First-principles data

Compound & Method & Remark & Result \\
\hline
Rh(111) surface alloy with 25 at.% Pt in the outermost layer & DFT (PBEsol) & the added element's arrangement is assumed & d-band centre of top-layer Pt relative to the Fermi level -2.65 eV; d-band centre of top-layer Rh relative to the Fermi level -1.85 eV \\
Ru(0001) surface alloy with 25 at.% Pt in the outermost layer & r²SCAN+rVV10 & the added element's arrangement is assumed & d-band centre of top-layer Pt relative to the Fermi level -3.02 eV; d-band centre of top-layer Ru relative to the Fermi level -1.58 eV \\
pseudomorphic Pt monolayer on W(110) & r²SCAN+rVV10 & the added element's arrangement is assumed & d-band centre of top-layer Pt relative to the Fermi level -2.97 eV \\